First-principles data

Q: What does B2GP-PLYP-D3(BJ)//ωB97X-D3(BJ) give for the gas-phase dissociation α-terpinene → C9H13 (SMILES C[CH]C1=CC=C(C)CC1) + CH3 (parent molecule: 1-isopropyl-4-methyl-1,3-cyclohexadiene) (remark: not checked against measurements; spin-contaminated)?
A: The dissociation energy at 0 K is 2.83 eV.

Task: estimate the ωB97M-V//ωB97X-D3(BJ) result for the loss of one Si atom from Si(OH) to give OH in the gas phase (remark: not checked against measurements).
Answer: dissociation energy at 0 K 5.10 eV

Q: What does ωB97M-V//ωB97X-D3(BJ) give for SnCl4(NH3) → SnCl3(NH3) + Cl (gas phase) (remark: not checked against measurements)?
A: The dissociation energy at 0 K is 3.42 eV.

Task: estimate the ωB97M-V//ωB97X-D3(BJ) result for the gas-phase dissociation GaMeF2 → GaF2 + CH3 (remark: not checked against measurements).
Answer: dissociation energy at 0 K 3.32 eV

Q: What does r²SCAN-D4//ωB97X-D3(BJ) give for vapor-phase Si(GeH3)F3 splitting into neutral SiF3 and GeH3 fragments (remark: not checked against measurements)?
A: The dissociation energy at 0 K is 3.19 eV.

Task: estimate the B2GP-PLYP-D3(BJ)//ωB97X-D3(BJ) result for AlH2(NH3) → AlH(NH3) + H (gas phase) (remark: not checked against measurements).
Answer: dissociation energy at 0 K 2.50 eV

Task: estimate the r²SCAN-D4//ωB97X-D3(BJ) result for the gas-phase dissociation Cu(acac)2 → Cu(acac) + acac (acac: acetylacetonato) (remark: not checked against measurements).
Answer: dissociation energy at 0 K 3.46 eV

Q: What does r²SCAN-D4//ωB97X-D3(BJ) give for the gas-phase atomization of RuO to Ru + O (remark: not checked against measurements; an atom's spin-orbit lowering may be too small)?
A: The dissociation energy at 0 K is 5.24 eV.

Task: estimate the r²SCAN-D4//ωB97X-D3(BJ) result for HNO3 → HONO + O (gas phase) (parent molecule: nitric acid) (remark: not checked against measurements).
Answer: dissociation energy at 0 K 3.49 eV

Q: What does PBE0-D3(BJ)//ωB97X-D3(BJ) give for TiCl2Br2 → TiCl2Br + Br (gas phase) (remark: not checked against measurements)?
A: The dissociation energy at 0 K is 3.15 eV.

Task: estimate the PBE0-D3(BJ)//ωB97X-D3(BJ) result for RuH(PF3)2 → Ru(PF3)2 + H (gas phase) (remark: not checked against measurements; a ground state's spin is unsure).
Answer: dissociation energy at 0 K 2.71 eV

Q: What does r²SCAN-D4//ωB97X-D3(BJ) give for the gas-phase dissociation SF2Cl → SFCl + F (remark: not checked against measurements)?
A: The dissociation energy at 0 K is 2.53 eV.

Q: What does r²SCAN-D4//ωB97X-D3(BJ) give for the gas-phase dissociation MnCpF → MnF + Cp (remark: not checked against measurements)?
A: The dissociation energy at 0 K is 3.09 eV.

Task: estimate the B2GP-PLYP-D3(BJ)//ωB97X-D3(BJ) result for the gas-phase dissociation SiCl(OMe)3 → Si(OMe)3 + Cl (remark: not checked against measurements).
Answer: dissociation energy at 0 K 5.11 eV

Q: What does B2GP-PLYP-D3(BJ)//ωB97X-D3(BJ) give for the gas-phase dissociation SnMe2(NH2)2 → SnMe2(NH2) + NH2 (remark: not checked against measurements)?
A: The dissociation energy at 0 K is 3.18 eV.

Q: What does B2GP-PLYP-D3(BJ)//ωB97X-D3(BJ) give for vapor-phase HONO splitting into neutral NO and OH fragments (parent molecule: nitrous acid) (remark: not checked against measurements)?
A: The dissociation energy at 0 K is 1.92 eV.

Q: What does ωB97M-V//ωB97X-D3(BJ) give for PtI3 → PtI2 + I (gas phase) (remark: not checked against measurements; includes a large, rough spin-orbit shift)?
A: The dissociation energy at 0 K is 1.17 eV.

Q: What does PBE0-D3(BJ)//ωB97X-D3(BJ) give for GaFCl → GaF + Cl (gas phase) (remark: not checked against measurements)?
A: The dissociation energy at 0 K is 1.95 eV.

Task: estimate the ωB97M-V//ωB97X-D3(BJ) result for the gas-phase dissociation CpH → C5H5 (SMILES [C]1=CCC=C1) + H (parent molecule: cyclopentadiene) (remark: not checked against measurements).
Answer: dissociation energy at 0 K 4.96 eV

Task: estimate the CCSD(T)//ωB97X-D3(BJ) result for the gas-phase dissociation BMeEt → BMe + C2H5 (remark: not checked against measurements).
Answer: dissociation energy at 0 K 2.92 eV

Task: estimate the ωB97M-V//ωB97X-D3(BJ) result for the gas-phase dissociation ZnCl(StBu) → Zn(StBu) + Cl (remark: not checked against measurements).
Answer: dissociation energy at 0 K 4.53 eV

Q: What does r²SCAN-D4//ωB97X-D3(BJ) give for the gas-phase dissociation GaMe(NCO) → Ga(NCO) + CH3 (remark: not checked against measurements)?
A: The dissociation energy at 0 K is 0.94 eV.

Task: estimate the PBE0-D3(BJ)//ωB97X-D3(BJ) result for the gas-phase dissociation ZrCl4(thf) → ZrCl4 + THF (thf: tetrahydrofuran) (remark: not checked against measurements).
Answer: dissociation energy at 0 K 0.88 eV

Task: estimate the r²SCAN-D4//ωB97X-D3(BJ) result for the gas-phase dissociation SiH2(OEt)2 → SiH2(OEt) + OEt (remark: not checked against measurements; a structure keeps a stray imaginary mode).
Answer: dissociation energy at 0 K 4.66 eV